Simulation summary

## amorphous Ga-Zn oxide (Ga:Zn = 5:1), Ga atom (bonded to 5 O; 3.84 Å from the defect) at an O vacancy holding one H (charge +1; as H on metal; the missing O was bonded to 3 Ga; nearest metals Ga at 1.7 Å, Ga at 1.8 Å, Ga at 2.6 Å, Ga at 3.3 Å and Ga at 3.4 Å)
r²SCAN results
remark: not checked against measurements; a learned potential made the glass; includes a lasting rearrangement of the glass; without the cell's charged background, about 0.2 eV higher per unit of positive charge; with the core hole its sign may differ
Ga 1s XPS binding energy shift (initial-state approximation) referenced to the mean of all Ga sites in the defect-free film: 0.22 eV
ΔEB(Ga 1s, initial state) with respect to the same site in the defect-free cell: 0.12 eV